Computed values

According to transition-state theory on HSE06-D3(BJ)//r2SCAN+rVV10, the reaction [C5H7O2]* + HfCp(NMe2)3 → NMe2* + [C5H7O2]Hf(C5H5)(NMe2)2* (HfCp(NMe2)3 = (cyclopentadienyl)tris(dimethylamido)hafnium) at a full inhibitor layer of acetylacetone (enol) (bound by Hacac + OH* → C5H7O2* + H2O; 3.3 per nm²), less one molecule per cell, on non-crystalline HfO2 with 6.7 surface OH groups per square nanometer (surface cell area 1.19 nm², p = 10 Pa) (remark: not checked against measurements; a higher saddle may lie on the way; from a constrained structure, not a true saddle; one patch of a glass that a learned potential made; other bonds change too; with estimated vibrations) has a base-10 logarithm of the per-site net rate in s⁻¹ at 150 °C, assuming no competing reactions of -27.8, a base-10 logarithm of the per-site net rate in s⁻¹ at 250 °C, assuming no competing reactions of -23.4 and a base-10 logarithm of the per-site net rate in s⁻¹ at 350 °C, assuming no competing reactions of -20.4.
According to transition-state theory on optB88-vdW//r2SCAN+rVV10, the reaction N-H* + Si2H6 → N-SiH3* + SiH4 on amorphous Si3N4 surface with 4.3 NH2 nm⁻² and 4.3 NH nm⁻² (surface cell area 1.16 nm², p = 10 Pa) (remark: r2SCAN+rVV10 missed its lab check on sticking probabilities; a lower path may exist; its edge-sharing tetrahedra may be unusually reactive; one patch of a glass that a learned potential made; the slab has a lower form; with estimated vibrations) has a base-10 logarithm of the per-site net rate in s⁻¹ at 150 °C, assuming no competing reactions of -8.8, a base-10 logarithm of the per-site net rate in s⁻¹ at 250 °C, assuming no competing reactions of -6.9, a base-10 logarithm of the per-site net rate in s⁻¹ at 350 °C, assuming no competing reactions of -5.6 and a base-10 logarithm of the per-site net rate in s⁻¹ at 450 °C, assuming no competing reactions of -4.7.
According to transition-state theory on rev-vdW-DF2//r2SCAN+rVV10, the reaction MoOCl4 → MoOCl3* + Cl* at a full inhibitor layer of aniline (bound by aniline → C6H6N* + ½ H2; 4.5 per nm²), less one molecule per cell, on bare TiN(100) (1.78 nm² cell, gas at 10 Pa) (remark: not checked against measurements; the product can fall back, so it assumes a further step that takes 1 s; with estimated vibrations) has a base-10 logarithm of the per-site net rate in s⁻¹ at 250 °C, assuming no competing reactions of -5.7, a base-10 logarithm of the per-site net rate in s⁻¹ at 400 °C, assuming no competing reactions of -4.4 and a base-10 logarithm of the per-site net rate in s⁻¹ at 550 °C, assuming no competing reactions of -3.4.
At the transition-state theory on rev-vdW-DF2//r2SCAN+rVV10 level, the reaction Ta(NMe2)5 → Ta(NMe2)4* + NMe2* (Ta(NMe2)5 = pentakis(dimethylamido)tantalum) on amorphous Al2O3 with 7.2 OH per nm² (1.11 nm² cell, gas at 10 Pa) (remark: this method missed its lab check on sticking probabilities; a higher saddle may lie on the way; a lower path may exist; crowded by its periodic images; includes a rearrangement of the surface; one patch of a glass that a learned potential made; other bonds change too; the slab has a lower form; with estimated vibrations) shows a base-10 logarithm of the per-site net rate in s⁻¹ at 150 °C, assuming no competing reactions of -20.7, a base-10 logarithm of the per-site net rate in s⁻¹ at 250 °C, assuming no competing reactions of -17.4, a base-10 logarithm of the per-site net rate in s⁻¹ at 350 °C, assuming no competing reactions of -15.1 and a base-10 logarithm of the per-site net rate in s⁻¹ at 450 °C, assuming no competing reactions of -13.4.
At the transition-state theory on HSE06-D3(BJ)//r2SCAN+rVV10 level, the reaction O-H* + Hf(NO3)4 → O-Hf(NO3)3* + HNO3 on non-crystalline SiO2 with 4.1 surface OH groups per square nanometer (surface cell area 1.45 nm², p = 10 Pa) (remark: r2SCAN+rVV10 missed its lab check on sticking probabilities; one patch of a glass that a learned potential made; the slab has a lower form) shows a base-10 logarithm of the per-site net rate in s⁻¹ at 150 °C, assuming no competing reactions of 0.6, a base-10 logarithm of the per-site net rate in s⁻¹ at 250 °C, assuming no competing reactions of 0.1, a base-10 logarithm of the per-site net rate in s⁻¹ at 350 °C, assuming no competing reactions of -0.3 and a base-10 logarithm of the per-site net rate in s⁻¹ at 450 °C, assuming no competing reactions of -0.5.
According to transition-state theory on rev-vdW-DF2//r2SCAN+rVV10, the reaction HfI4 → HfI3* + I* at a full inhibitor layer of trimethoxy(propyl)silane (bound by Si(nPr)(OMe)3 → SiC6H15O3* + ½ H2; 1.9 per nm²), less one molecule per cell, on Ru(0001) (clean surface) (surface cell area 1.57 nm², p = 10 Pa) (remark: not checked against measurements; an unconfirmed saddle; the product can fall back, so it assumes a further step that takes 1 s; with estimated vibrations) has a base-10 logarithm of the per-site net rate in s⁻¹ at 150 °C, assuming no competing reactions of -1.6, a base-10 logarithm of the per-site net rate in s⁻¹ at 250 °C, assuming no competing reactions of -1.2 and a base-10 logarithm of the per-site net rate in s⁻¹ at 350 °C, assuming no competing reactions of -0.9.
At the transition-state theory on rev-vdW-DF2//r2SCAN+rVV10 level, the reaction Hf(NMe2)4 → C8H23HfN4* + H* (by C-H scission; Hf(NMe2)4 = tetrakis(dimethylamido)hafnium) at a full inhibitor layer of 1,2-ethanedithiol (bound by ethanedithiol → C2H4* + 2 S* + H2; 2.0 per nm²), less one molecule per cell, on W(110) (clean surface) (surface cell area 1.48 nm², p = 10 Pa) (remark: not checked against measurements; assumes that the H is carried off; with estimated vibrations) shows a base-10 logarithm of the per-site net rate in s⁻¹ at 150 °C, assuming no competing reactions of 4.1, a base-10 logarithm of the per-site net rate in s⁻¹ at 250 °C, assuming no competing reactions of 3.2 and a base-10 logarithm of the per-site net rate in s⁻¹ at 350 °C, assuming no competing reactions of 1.6.
At the transition-state theory on HSE06-D3(BJ)//r2SCAN+rVV10 level, the reaction Ru(tmm)(CO)3 → Ru(tmm)(CO)2* + CO (Ru(tmm)(CO)3 = tricarbonyl(trimethylenemethane)ruthenium) at a full inhibitor layer of trimethoxy(propyl)silane (bound by Si(nPr)(OMe)3 + H* → SiC5H13O2* + CH4O; 1.6 per nm²) on non-crystalline Ta2O5 with 4.7 surface OH groups per square nanometer (surface cell area 1.27 nm², p = 10 Pa) (remark: not checked against measurements; an unconfirmed saddle; one patch of a glass that a learned potential made; the slab has a lower form; with estimated vibrations) shows a base-10 logarithm of the per-site net rate in s⁻¹ at 150 °C, assuming no competing reactions of -13.9, a base-10 logarithm of the per-site net rate in s⁻¹ at 250 °C, assuming no competing reactions of -11.4 and a base-10 logarithm of the per-site net rate in s⁻¹ at 350 °C, assuming no competing reactions of -9.7.